DFT results

With r2SCAN, we obtain for N interstitial migration in titanium diboride (P6/mmm) (highest saddle point along the three-dimensional migration path, N with 2 B in its first coordination shell) a lower vibrational energy ħω of N perpendicular to the migration path (host atoms fixed) of 81 meV and a vibrational quantum of N for the higher of two modes orthogonal to the reaction coordinate (rigid host) of 119 meV.
With r2SCAN, we obtain for interstitial N (N_i) in vanadium disilicide (P6222) (lowest-energy site, N coordinated by 2 Si and 3 V) a ħω_min of the three N normal modes (frozen host) of 48 meV, a N vibrational energy ħω (middle of three modes, frozen host lattice) of 90 meV and a highest N vibrational frequency ħω in the rigid-lattice approximation of 102 meV.